Ru2ZrSn in P4/mmm by r²SCAN -> colour CIELAB (L*) 75, colour CIELAB (a*) 0.00, colour CIELAB (b*) 0.00, colour CIELAB (C*) 0.00
rhombohedral Hf3N2 in #160 by r²SCAN -> colour CIELAB (L*) 74, colour CIELAB (a*) 2, colour CIELAB (b*) 16, colour CIELAB (C*) 16
monoclinic WPd6Pt2 in #12 by r²SCAN -> colour CIELAB (L*) 87, colour CIELAB (a*) 0.00, colour CIELAB (b*) 0.00, colour CIELAB (C*) 0.00
hexagonal Zr3RhAu2Zn3 in #189 by r²SCAN -> colour CIELAB (L*) 78, colour CIELAB (a*) -2, colour CIELAB (b*) 2, colour CIELAB (C*) 3
MgZn2Ga3 in R-3m by r²SCAN -> colour CIELAB (L*) 94, colour CIELAB (a*) 0.00, colour CIELAB (b*) 1, colour CIELAB (C*) 1
trigonal LaScPt2Sn2 in #164 by r²SCAN -> colour CIELAB (L*) 73, colour CIELAB (a*) -2, colour CIELAB (b*) 1, colour CIELAB (C*) 2
tetragonal Ir2FeGa in #139 by r²SCAN -> colour CIELAB (L*) 78, colour CIELAB (a*) 1, colour CIELAB (b*) -2, colour CIELAB (C*) 2
monoclinic Sr3Mg2Ag4 in #12 by r²SCAN -> colour CIELAB (L*) 89, colour CIELAB (a*) -1, colour CIELAB (b*) 2, colour CIELAB (C*) 2
hexagonal Y2RuGa3 in #194 by r²SCAN -> colour CIELAB (L*) 75, colour CIELAB (a*) 1, colour CIELAB (b*) 1, colour CIELAB (C*) 2
tetragonal Dy7Co4InGe12 in #83 by r²SCAN -> colour CIELAB (L*) 77, colour CIELAB (a*) 0.00, colour CIELAB (b*) 3, colour CIELAB (C*) 3
rhombohedral Y2PtAl6Si4 in #166 by r²SCAN -> colour CIELAB (L*) 77, colour CIELAB (a*) 1, colour CIELAB (b*) 7, colour CIELAB (C*) 7
tetragonal TaNb2Mo3 in #123 by r²SCAN -> colour CIELAB (L*) 78, colour CIELAB (a*) 3, colour CIELAB (b*) -1, colour CIELAB (C*) 4
orthorhombic IrCu5Zn6 in #65 by r²SCAN -> colour CIELAB (L*) 83, colour CIELAB (a*) 3, colour CIELAB (b*) 11, colour CIELAB (C*) 11
rhombohedral Ca4Hg3Cd in #166 by r²SCAN -> colour CIELAB (L*) 82, colour CIELAB (a*) 8, colour CIELAB (b*) 6, colour CIELAB (C*) 10
orthorhombic Sr2Ga5Ge in #63 by r²SCAN -> colour CIELAB (L*) 80, colour CIELAB (a*) 0.00, colour CIELAB (b*) -4, colour CIELAB (C*) 4
Ca2InN in Cmcm by r²SCAN -> colour CIELAB (L*) 71, colour CIELAB (a*) 3, colour CIELAB (b*) 2, colour CIELAB (C*) 4
SrIn4Ga in Cmcm by r²SCAN -> colour CIELAB (L*) 89, colour CIELAB (a*) 0.00, colour CIELAB (b*) -1, colour CIELAB (C*) 1
tetragonal Fe2IrPt in #123 by r²SCAN -> colour CIELAB (L*) 85, colour CIELAB (a*) -2, colour CIELAB (b*) -1, colour CIELAB (C*) 3
orthorhombic YNiSn4 in #65 by r²SCAN -> colour CIELAB (L*) 81, colour CIELAB (a*) 2, colour CIELAB (b*) 3, colour CIELAB (C*) 3
hexagonal Ni2Ga in #194 by r²SCAN -> colour CIELAB (L*) 77, colour CIELAB (a*) 3, colour CIELAB (b*) 14, colour CIELAB (C*) 15
tetragonal Nb3Ru4Zn in #139 by r²SCAN -> colour CIELAB (L*) 82, colour CIELAB (a*) -1, colour CIELAB (b*) 1, colour CIELAB (C*) 1
tetragonal CaIrAs in #109 by r²SCAN -> colour CIELAB (L*) 76, colour CIELAB (a*) -3, colour CIELAB (b*) 0.00, colour CIELAB (C*) 3
hexagonal La3Mg3Ir2Au in #189 by r²SCAN -> colour CIELAB (L*) 79, colour CIELAB (a*) 1, colour CIELAB (b*) 1, colour CIELAB (C*) 2
rhombohedral Sc4RuPd2Sn in #166 by r²SCAN -> colour CIELAB (L*) 70, colour CIELAB (a*) -1, colour CIELAB (b*) -4, colour CIELAB (C*) 4
hexagonal Sc4GaSnN2 in #187 by r²SCAN -> colour CIELAB (L*) 77, colour CIELAB (a*) 0.00, colour CIELAB (b*) 7, colour CIELAB (C*) 7
tetragonal Ba2Au4Sn3Sb in #115 by r²SCAN -> colour CIELAB (L*) 76, colour CIELAB (a*) 2, colour CIELAB (b*) 1, colour CIELAB (C*) 2
monoclinic Sr2InBiP in #11 by r2SCAN+rVV10 -> colour CIELAB (L*) 64, colour CIELAB (a*) 5, colour CIELAB (b*) -5, colour CIELAB (C*) 7
orthorhombic Ni2CuBi4 in #63 by r2SCAN+rVV10 -> colour CIELAB (L*) 77, colour CIELAB (a*) 2, colour CIELAB (b*) -1, colour CIELAB (C*) 3
tetragonal Ca2CuGa3Ge4 in #115 by r²SCAN -> colour CIELAB (L*) 80, colour CIELAB (a*) -3, colour CIELAB (b*) 0.00, colour CIELAB (C*) 3
hexagonal ErZnTl in #194 by r²SCAN -> colour CIELAB (L*) 75, colour CIELAB (a*) 6, colour CIELAB (b*) -1, colour CIELAB (C*) 6
monoclinic RhPtBi4 in #14 by r2SCAN+rVV10 -> colour CIELAB (L*) 84, colour CIELAB (a*) -1, colour CIELAB (b*) 1, colour CIELAB (C*) 1
HfCo4Ni in F-43m by r²SCAN -> colour CIELAB (L*) 80, colour CIELAB (a*) 3, colour CIELAB (b*) -2, colour CIELAB (C*) 3